With PBE+D3(BJ), we obtain for ZnTe (space group F-43m) a shear modulus (VRH average) of 23.01 GPa, an isotropic Young's modulus in the Voigt–Reuss–Hill (VRH) scheme of 59.72 GPa, a C11 of 68.53 GPa, a C12 of 39.59 GPa and a C44 of 31.40 GPa. In the lab, it shows a shear modulus of 23.5 GPa, a Young's modulus of 61.1 GPa, a C11 of 71.3 GPa (cubic), a C12 of 40.7 GPa (cubic) and a C44 of 31.2 GPa (300 K).
With MACE-MPA-0 (machine-learned potential), we obtain for TiMoNi2Si4 (space group P2/m, #10) a shear modulus (VRH average) of 58.38 GPa and an isotropic Young's modulus in the Voigt–Reuss–Hill (VRH) scheme of 158.0 GPa.
With MACE-MPA-0 (machine-learned potential), we obtain for Ti3Nb2C2N3 (space group R3m, #160) a shear modulus (VRH average) of 158.1 GPa, an isotropic Young's modulus in the Voigt–Reuss–Hill (VRH) scheme of 402.3 GPa, a C11 of 511.3 GPa, a C12 of 184.0 GPa, a C13 of 208.5 GPa and a C33 of 430.1 GPa.
Calculations on B1 RbH with PBE yield a shear modulus (VRH average) of 8.62 GPa, an isotropic Young's modulus in the Voigt–Reuss–Hill (VRH) scheme of 20.71 GPa, a C11 of 24.57 GPa, a C12 of 5.05 GPa and a C44 of 7.94 GPa.
With SevenNet-l3i5 (machine-learned potential), we obtain for Sc3Tl (space group Pm-3m) a shear modulus (VRH average) of 19.54 GPa, an isotropic Young's modulus in the Voigt–Reuss–Hill (VRH) scheme of 53.65 GPa, a C11 of 84.24 GPa, a C12 of 63.50 GPa, a C44 of 29.82 GPa and a ν_VRH of 0.373.
Calculations on Ti3Nb3Al2C4 (space group P3m1, #156) with PET-MAD-S 1.6 (machine-learned potential) yield a shear modulus (VRH average) of 134.0 GPa, an isotropic Young's modulus in the Voigt–Reuss–Hill (VRH) scheme of 322.1 GPa, a C11 of 359.8 GPa, a C12 of 94.85 GPa, a C13 of 103.9 GPa and a C33 of 299.6 GPa.
With PBE, we obtain for AuPS4 (space group I-4) a shear modulus (VRH average) of 11.99 GPa, an isotropic Young's modulus in the Voigt–Reuss–Hill (VRH) scheme of 30.72 GPa, a C11 of 50.80 GPa, a C12 of 0.78 GPa, a C13 of 21.43 GPa and a C33 of 24.07 GPa.
With r2SCAN, we obtain for In2AlP2As (space group P3m1, #156) (lattice fixed to that of In2GaP2As) a shear modulus (VRH average) of 36.44 GPa, an isotropic Young's modulus in the Voigt–Reuss–Hill (VRH) scheme of 93.26 GPa, a C11 of 125.3 GPa, a C12 of 45.26 GPa and a C13 of 38.47 GPa.
Calculations on Ga3Al3P5As (space group P3m1, #156) with GFN1-xTB (tight binding) yield a shear modulus (VRH average) of 33.61 GPa, an isotropic Young's modulus in the Voigt–Reuss–Hill (VRH) scheme of 85.29 GPa, a C11 of 114.4 GPa, a C12 of 42.84 GPa, a C13 of 26.07 GPa and a C33 of 134.5 GPa.
With PBE, we obtain for Ga3P2Sb (space group Imm2) a shear modulus (VRH average) of 41.85 GPa, an isotropic Young's modulus in the Voigt–Reuss–Hill (VRH) scheme of 102.8 GPa, a ν_VRH of 0.228, an empirically predicted hardness HV of 6.319 GPa and a polycrystalline longitudinal sound velocity of 5.075 km/s.
With SevenNet-l3i5 (machine-learned potential), we obtain for MgCdZnO3 (space group Cm, #8) a shear modulus (VRH average) of 31.54 GPa and an isotropic Young's modulus in the Voigt–Reuss–Hill (VRH) scheme of 86.36 GPa.
Calculations on Mg3ZnSi2O8 (space group R-3m, #166) with rigid-ion Morse (force field) yield a shear modulus (VRH average) of 100.5 GPa, an isotropic Young's modulus in the Voigt–Reuss–Hill (VRH) scheme of 255.4 GPa, a C11 of 323.4 GPa, a C12 of 121.6 GPa, a C13 of 110.6 GPa and a C33 of 337.5 GPa.
Calculations on Cd2STe (space group R3m) with Stillinger-Weber (force field) yield a shear modulus (VRH average) of 26.17 GPa, an isotropic Young's modulus in the Voigt–Reuss–Hill (VRH) scheme of 66.59 GPa, a C11 of 81.96 GPa, a C12 of 30.46 GPa, a C13 of 29.95 GPa and a C33 of 94.61 GPa.
With PBE, we obtain for cubic BaTiO3 (space group Pm-3m) a shear modulus (VRH average) of 106.4 GPa, an isotropic Young's modulus in the Voigt–Reuss–Hill (VRH) scheme of 262.2 GPa, a C11 of 282.6 GPa, a C12 of 103.4 GPa and a C44 of 119.3 GPa. As measured, it has a Young's modulus of 120 GPa (cubic, ceramic, above Tc), a C11 of 214 GPa (cubic), a C12 of 140 GPa (cubic) and a C44 of 119 GPa (cubic). As measured, BaTiO3 (P4mm) has a shear modulus of 38 GPa (ceramic, 298 K, about 99% dense, ultrasonic).
With SevenNet-l3i5+D3(BJ) (machine-learned potential), we obtain for YInO3 (space group R32) a shear modulus (VRH average) of 55.72 GPa, an isotropic Young's modulus in the Voigt–Reuss–Hill (VRH) scheme of 148.3 GPa, a C11 of 247.9 GPa, a C12 of 132.4 GPa, a C13 of 103.5 GPa and a C33 of 174.9 GPa.
Calculations on HfNbO4 (space group Cmmm, #65) with MACE-MPA-0 (machine-learned potential) yield a shear modulus (VRH average) of 74.17 GPa, an isotropic Young's modulus in the Voigt–Reuss–Hill (VRH) scheme of 199.1 GPa, a relative energy vs. the P-4m2 polymorph of -39.53 meV atom⁻¹, a ν_VRH of 0.342, a polycrystalline longitudinal sound velocity of 6.467 km/s and a transverse acoustic velocity vT in polycrystalline form of 3.169 km/s.